DFT results

SiH2CH3 adsorbed on Ru/Si-terminated CsCl-type RuSi(110) precovered with 14.4 Si per nm² (0.97 nm² cell) was studied in rev-vdW-DF2 (remark: the surface itself rearranges), where its q_Bader(ads) equals 0.06 e, its work-function difference between the surface with and without the adsorbate equals -0.02 eV and its ω_max of the adsorbate (harmonic) equals 3018 cm^-1.
the reaction of adsorbed RhCl(CO)2 with adsorbed O to give adsorbed RhCl(CO) and adsorbed CO2 on Rh(111) pre-covered with 9.9 O atoms per nm² (supercell area of 1.01 nm²) was studied in RPBE//rev-vdW-DF2 (remark: the layer rearranges into a higher form than its reference, and a lower one may exist; the search may have missed a lower arrangement of the layer; the barrier may be too low, as DFT didn't follow the whole path; DFT didn't follow the whole path), where its energy barrier measured from the isolated adsorbed reactants equals 1.41 eV.
An In atom (neighbours O at 2.12, 2.16, 2.18 and 2.31 Å; nearest metal Ga at 3.01 Å; 2.99 Å from the defect) with the most spin in its sphere at an O vacancy holding one H (charge 0; as H on metal; the missing O was bonded to 3 In; nearest metals In at 2.3 Å, In at 2.3 Å, In at 3.0 Å, Zn at 3.2 Å and Ga at 3.2 Å) in InGaZnO4 (amorphous, low density, 4.75 g/cm³) was studied in HSE06 on r²SCAN geometries (remark: not checked against measurements; a learned potential made the glass; this method's Ga and In couplings were 30 to 70% too small in two measured radicals; the isotropic part lacks core polarization; this form is never the stable one in HSE06), where its ¹¹⁵In Fermi contact hyperfine coupling equals 5793 MHz, its ¹¹⁵In A-tensor principal value (smallest by absolute value) equals 5704 MHz, its intermediate-magnitude principal value of the ¹¹⁵In hyperfine tensor equals 5722 MHz and its ¹¹⁵In HFCC (largest-magnitude principal component) equals 5954 MHz.
The reaction O-GeH3* + H2O → O-GeH2(OH)* + H2 (co-reactant's ligand exchange; following O-H* + Ge2H6 → O-GeH3* + GeH4; the grafted Ge is bonded to one O of the surface; GeH3 = germyl) on (101)-oriented alpha-cristobalite SiO2 with a silanol number of 4.9 OH/nm2 (all single silanols) (cell area 1.63 nm²) was studied in transition-state theory on HSE06-D3(BJ)//r²SCAN+rVV10 with a ωB97M-V cluster correction (remark: r2SCAN+rVV10 missed its lab check on barriers), where its log10 of the rate constant (s⁻¹) for reaction from the adsorbed state at 300 °C equals -6.8 and its log10 of the rate constant (s⁻¹) for reaction from the adsorbed state at 400 °C equals -4.4.
Within HSE06, a substitutional palladium impurity at the hafnium site in baddeleyite-type hafnium(IV) oxide (charge -3, spin 1/2, about C1 symmetry, nucleus: Hf with 7 O at 2.05 to 2.32 Å, 2.91 Å from the atom with the most spin) (remark: hardly checked against measurements for such a metal; the isotropic part lacks core polarization) is found to have an isotropic hyperfine coupling constant of ¹⁷⁷Hf of -4.15 MHz and a dipolar ¹⁷⁷Hf hyperfine coupling constant T (A∥ = a_iso + 2T) of 0.23 MHz.
Within HSE06 on r²SCAN geometries, an O atom (bonded to 1 In and 3 Zn; 3.77 Å from the defect) at an O vacancy (charge 0; the missing O was bonded to 2 In and 2 Zn; nearest metals In at 1.8 Å, Zn at 1.8 Å, Zn at 2.5 Å, In at 2.7 Å and Zn at 3.1 Å) in amorphous In-Zn oxide (In:Zn = 1:2) (remark: such values missed their lab check; a learned potential made the glass) is found to have a ¹⁷O NMR quadrupolar coupling parameter C_Q of -0.99 MHz.
the reaction Cu(hfac)(cod)(g) + 2 Al(C2H5)3(g) → CuAl(s) + Al(C2H5)2(hfac)(g) + cod(g) + 2 C2H4(g) + 2 C2H6(g) (cod: 1,5-cyclooctadiene, hfac: hexafluoroacetylacetonate) was studied in rev-vdW-DF2 (remark: this method missed its lab check, putting depositions too far uphill), where its reaction energy from total electronic energies equals -2.17 eV, its ΔG_rxn (200 °C, each gas at 1 bar) equals -3.99 eV, its ΔG_rxn (300 °C, each gas at 1 bar) equals -4.35 eV and its ΔG_rxn (400 °C, each gas at 1 bar) equals -4.70 eV.
A C atom (in a molecule with no bond to the surface; bonded to 3 H and Si; one of 3 alike) of intact adsorbed SiMe3(NEt2) on amorphous Al2O3 with 7.2 OH per nm² (coverage 0.90 per nm²) was studied in HSE06 ΔSCF on r²SCAN+rVV10 geometries (remark: not checked against measurements; one small patch, and a learned potential made the glass; the surface is metastable, as it has a lower form), where its core-level C 1s binding-energy shift (relative to C bonded to 3 H and Si in gaseous SiMe3(NEt2)) equals -0.34 eV.
Within HSE06, a substitutional cadmium impurity at the silicon site in 4H-carborundum (4H crystal, hexagonal (h) silicon lattice site, Q = +1, electron spin 3/2, roughly C3v defect geometry) (remark: such values missed their lab check; not corrected for spin contamination; values under 150 MHz may be the supercell's) is found to have a spin-spin dipolar zero-field splitting parameter D of 73 MHz and an absolute value of the rhombic ZFS parameter E (spin-spin part) of 0.00 MHz.
Within r²SCAN-D4/SMD//B3LYP-D4, the aqueous cleavage of the Si-O bond of Si(OH)3-OAl(OH)2(H2O) (a cluster model of a silicate of Al) by HF (3 further explicit waters, etchant at 1 mol/L, associative path) (remark: this method missed its lab check; the metal has fewer neighbors than in many solids, so may react far more easily than its film; the metal may hold too few waters; forms with a further bridge, which can be much lower, were left out) is found to have an effective activation Gibbs energy at 25 °C (maximum rise above the lowest preceding minimum, reactants included) of 41.4 kJ mol⁻¹ and a per-bond log10 TST rate (rate in s⁻¹) for 1 M etchant at T = 25 °C of 5.5.
Within PBEsol on HSE06 geometries, Zr on Al's site next to interstitial H in wurtzite AlN in P63mc (charge +1, spin 1/2, about Cs symmetry, nucleus: N with 3 Al at 1.90 to 1.92 Å and 1 Zr at 2.09 Å, 2.19 Å from the atom with the most spin) (remark: this charge is never the stable one) is found to have an isotropic part of the nitrogen-14 hyperfine tensor of 5.22 MHz, a dipolar hyperfine coupling T of ¹⁴N (A∥ = A_iso + 2T) of 2.84 MHz, a ¹⁴N quadrupole coupling constant e²qQ/h of -0.76 MHz and a Voronoi spin population of the atom of 0.052 electrons.
Within r²SCAN, the (111) facet of MgO (magnesium monoxide) in Fm-3m (17.0 Å slab cleaved between layers 1.21 Å apart to expose O and Mg on opposite faces, positions optimized in the 1×1 cell, magnesium lying 0.88 Å below the highest atom of the oxygen face) (remark: may depend on the slab's thickness) is found to have an atomic displacement along the outward surface normal from the bulk-truncated position of 0.04 Å, a lateral displacement relative to the bulk-terminated position of 0.00 Å, a Bader effective charge Q of 1.66 e, a minimum Mg-O distance of 1.926 Å and an atomic moment μat of 0.00 μB.